When the arsenopyrite-type rhodium diphosphide (100) surface (No. 14) (d_slab = 10.6 Å) is calculated with rSCAN (remark: doubtful: it includes the strain energy of another functional's geometry), the surface energy is 1.16 J m⁻².

We ran r2SCAN+D3(BJ) on the TiWNb2C4 (11-20) surface (No. 160) (d_slab = 7.7 Å) (remark: doubtful: it includes the strain energy of another functional's geometry) and found that its surface energy is 3.65 J m⁻².

When the Ga4InSb5 (100) surface (No. 82) (d_slab = 4.9 Å) is calculated with GGA-PBEsol, the surface energy is 0.74 J m⁻².

We ran HSE on the Pt4BaSi4 (100) surface (No. 87) (d_slab = 4.2 Å) (remark: doubtful: it includes the strain energy of another functional's geometry) and found that its surface energy is 1.22 J m⁻².